DFT results

Ti in Fm-3m, (111) surface, 9.5 Å film
functional: DFT (PBE)
surface energy: 1.84 J/m²
experiment: Ti (phase not stated): mean surface energy 1.69 J/m² (at the melting point)

ordered InSe0.5S0.5 in C2/m, sheet, thickness 1 layer
functional: PBE+D3(BJ)
cleavage energy: 0.47 J/m²

orthorhombic tridymite (O2Si) in C222_1, (110)-oriented surface, 13.2 Å slab
functional: DFT (PBE)
ionization potential: 6.51 eV
experiment: O2Si (amorphous): ionisation energy 9.4 eV

HgZnSeTe in P3m1, (11-20) surface, 4.3 Å film
functional: DFT (r2SCAN)
ionization potential: 5.80 eV

beta-BMo
functional: DFT (r2SCAN)
energy of formation: -0.51 eV per atom
experiment: BMo (phase not stated): formation enthalpy -21 kcal/mol (298 K)

AsGa3PSb in Imm2, point defect Mg_Ga (next to 2 P and 2 Sb), on 1 of 15 sublattice sites
functional: DFT (PBEsol)
lattice constant a: 3.982 Å
lattice constant b: 4.093 Å
lattice constant c: 17.50 Å
mean distance from the doped site to its 4 nearest neighbours: 2.620 Å
change in volume per atom: 0.844 %

C in R-3m, sheet, 1 layer
functional: DFT-LDA
cleavage energy: 0.50 J/m²

hexagonal CdTe in P6_3mc, (11-20)-oriented surface, 6.9 Å slab
functional: revPBE+D3(BJ)
remark: doubtful: it includes the strain energy of another functional's geometry
surface energy: 0.42 J/m²

WC-type NNb, (11-20)-oriented surface, 8.9 Å slab
functional: DFT-LDA
remark: doubtful: it includes the strain energy of another functional's geometry
surface energy: 3.35 J/m²

ordered Cd0.5Zn0.5Te in P3m1, (11-20)-oriented surface, 6.6 Å slab
functional: DFT (r2SCAN)
electron affinity: 3.39 eV

SnGe2SeTe2 in Cm, neutral Ge-on-Sn antisite, 24-atom cell, from the pure elements
functional: MACE-MPA-0 (machine-learned potential)
defect formation energy: 0.39 eV

rhombohedral BiFeO3
functional: DFT (PBEsol)
calculated widest gap near the Fermi level: 0.973 eV
calculated gap between filled and empty levels: 0.973 eV

thorium hafnium oxide (ThHf2O6) in P-31m, point defect Hf_i^{0}, 27-atom simulation cell
functional: DFT (r2SCAN)
net spin moment of the cell: 2 μB

hexagonal Laves phase Al2Zr, point defect Cd_Al (site 1 of 2), on 1 of 24 sublattice sites
functional: DFT (r2SCAN)
density of states within about 0.4 eV of the Fermi level: 0.379 states/eV per atom

Al5GaP3As3 in Cm
functional: DFT (PBEsol)
calculated band gap: 1.30 eV

zirconium lead hydride (ZrPbH3) in Cmcm
functional: DFT (PBE)
density: 7.680 g/cm³
mean distance to the nearest neighbour: 1.984 Å
lattice constant a: 3.793 Å
lattice constant b: 11.79 Å
lattice constant c: 5.829 Å
mean distance from Pb to its 2 nearest neighbours: 2.013 Å